PBE predicts that LaPdAuIn2 (space group P4/nmm) has a formation energy per atom of -0.61 eV/atom. r2SCAN+rVV10 gives Cs2Ge2O3 (space group R-3m) a formation energy per atom of -1.55 eV/atom.